DFT results

Q: What does DFT-r2SCAN give for LaBaTe2 (R-3m)?
A: The lattice constant a is 4.726 Å and the lattice constant c is 23.79 Å.

Q: What does HSE06+D3(BJ) give for a 2D sheet of SbSe (C2/m) (N = 2 layers) (remark: doubtful)?
A: The electron affinity is 4.66 eV.

Q: What does optPBE-vdW give for MnCa2Br6 (C2/m) (remark: doubtful)?
A: The mean electron mass is 2.23 electron masses.

Q: What does DFT-r2SCAN give for the (100) face of IrNb2HfO8 (Cmmm) (slab thickness = 10.2 Å)?
A: The density of states within about 0.2 eV of the Fermi level is 0.389 states/eV per atom.

Q: What does DFT-HSE06 give for the (100) face of Al2InNP2 (I-4m2) (slab thickness = 5.6 Å)?
A: The ionization potential is 5.01 eV.

Task: estimate the DFT-r2SCAN result for a substitutional chlorine impurity at the tellurium site (site 1 of 5) in Hg5CdSeTe5 (P1) (sublattice concentration 1/10).
Answer: substitution energy -0.40 eV

Task: estimate the DFT-PBEsol result for Ba3La3AsP2Se3 (Cm).
Answer: energy of formation -1.72 eV per atom

Q: What does r2SCAN+rVV10 give for a substitutional boron impurity at the carbon site (5-fold site) in Mg2C3 (C2/m) (sublattice concentration 1/36)?
A: The substitution energy is 1.47 eV.

Q: What does HSE12s give for the (11-20) face of SrLi2Se2 (P-3m1) (slab thickness = 12.9 Å)?
A: The ionization potential is 5.40 eV.

Q: What does r2SCAN+SOC give for the (11-20) face of AgBa2Si (R3m) (slab thickness = 4.6 Å) (remark: doubtful)?
A: The density of states within about 0.2 eV of the Fermi level is 0.667 states/eV per atom.

Task: estimate the DFT-HSE06 result for a substitutional silicon impurity at the arsenic site in ordered In0.25Al0.75As0.5Sb0.5 (Cmm2) (25% Si doping).
Answer: calculated widest gap near the Fermi level 0.935 eV and calculated gap between filled and empty levels 0.000 eV

Task: estimate the DFT-PBEsol result for Li substituting for Pd (site 3 of 7) in Pd13Cu3 (Amm2) (1 in 26).
Answer: substitution energy -0.89 eV

Task: estimate the DFT-PBEsol result for a neutral Ni vacancy (next to 3 Ga, 4 Ni, 3 Sc and 1 Ti) in ScTiNi4Ga2 (P-6m2) (32-atom cell).
Answer: density of states within about 0.4 eV of the Fermi level 0.717 states/eV per atom

Task: estimate the DFT-HSE06 result for a substitutional molybdenum impurity at the titanium site (site 3 of 3) in PtTi3Si4 (Pm) (sublattice concentration 1/12).
Answer: density of states within about 0.4 eV of the Fermi level 0.395 states/eV per atom

Q: What does DFT-HSE06 give for Ga4InCu3Y2 (P-4m2)?
A: The density of states within about 0.4 eV of the Fermi level is 0.301 states/eV per atom.

Q: What does DFT-r2SCAN give for a neutral palladium-site vacancy (next to 2 Ca, 2 Nb and 8 Pd) in Pd6NbCa (P4/mmm) (calculated in a cell of 32 atoms)?
A: The mean outward shift of the defect site's first shell of neighbours is -0.032 Å and the largest shift of a host atom is 0.144 Å.

Q: What does PBEsol+DMFT give for a (11-20) film of V2IrC (about 7 Å thick (on the ordered crystal's own axes), with Co for the outermost Ir)?
A: The largest lasting moment of a d shell in the paramagnet is 0.514 μB, the largest instantaneous moment of a d shell is 1.886 μB and the mass enhancement of the quasiparticles is 1.374.

Task: estimate the HLE17 result for the (10-10) face of IrNaRb2Br6 (P-3m1) (slab thickness = 12.7 Å).
Answer: electron affinity 4.29 eV

Q: What does DFT-r2SCAN give for a neutral Nb vacancy in HfNbMn2 (Fm-3m) (32-atom cell)?
A: The density of states within about 0.4 eV of the Fermi level is 0.739 states/eV per atom, the spin polarisation near the Fermi level is -57.18 %, the net spin moment of the cell is 10.71 μB and the largest spin moment on one atom is 1.740 μB.

Q: What does optPBE-vdW give for the (100) face of ordered Cd0.5Zn0.5O (Pna21) (slab thickness = 11.8 Å) (remark: doubtful: it includes the strain energy of another functional's geometry)?
A: The surface energy is 0.99 J/m².

Q: What does BLYP+U give for NdP (Fm-3m)?
A: The net moment is 1.51 μB per atom.

Task: estimate the DFT-PBEsol result for AuPt2Sr6 (P-31m).
Answer: density of states within about 0.2 eV of the Fermi level 0.488 states/eV per atom

Task: estimate the DFT-HSE06 result for MgGaAs (C2).
Answer: shortest distance between two atoms 2.486 Å

Q: What does r2SCAN+D3(BJ) give for Zn4Cd2Mg2AsTe7 (Cm) (distant pair) (remark: doubtful: it includes the strain energy of another functional's geometry)?
A: The interaction energy of the pair (negative for attraction) is -0.037 eV.

Task: estimate the DFT-r2SCAN result for the (110) face of HgPb2O2Cl2 (C2/m) (slab thickness = 11.0 Å).
Answer: surface energy 0.38 J/m²

Q: What does DFT-HSE06 give for the (110) face of In2K3Br5 (I4/mmm) (slab thickness = 9.8 Å)?
A: The electron affinity is 2.13 eV.

Q: What does BEEF-vdW give for Mn2Cr3WB8 (C2)?
A: The net moment is 0.18 μB per atom.

Task: estimate the DFT-PBEsol result for the (100) face of Rh2UGe2 (P4/nmm) (slab thickness = 4.1 Å) (remark: not the ground state).
Answer: net moment 0.33 μB per atom

Task: estimate the DFT-PBEsol result for a neutral silicon-site vacancy (site 3 of 3) in TiFe4Si3 (P4/mmm) (calculated in a cell of 32 atoms).
Answer: density of states within about 0.4 eV of the Fermi level 0.635 states/eV per atom

Task: estimate the DFT-HSE06 result for the (101) face of ordered Sc0.5Al0.5N (P4/nmm) (slab thickness = 11.5 Å).
Answer: ionization potential 3.34 eV

Q: What does mBEEF give for a sheet of Re2SSeTe2 (P-1) (1 layer)?
A: The calculated smallest direct gap is 1.193 eV.

Q: What does DFT-r2SCAN give for AgCuPt2Mn4 (C222) (remark: not the ground state)?
A: The energy of formation is -0.30 eV per atom.